IrGaCa2O6 (P2_1/c) by r2SCAN → atomic volume 11.2 A^3/atom
NiSiAsP2 (Cm) by r2SCAN → atomic volume 16.3 A^3/atom